## InGa3N2As2 (Cmm2), O substituting for N, 1 in 8
HSE06 hybrid DFT results
substitution energy: -2.77 eV

## (10-10)-oriented hexagonal MnNi5 surface (P-62m), film 11.1 angstroms in thickness
optB88-vdW results
density of states within about 0.2 eV of the Fermi level: 1.462 states/eV per atom
spin polarisation near the Fermi level: -57.32 %
largest spin moment on one atom: 3.125 μB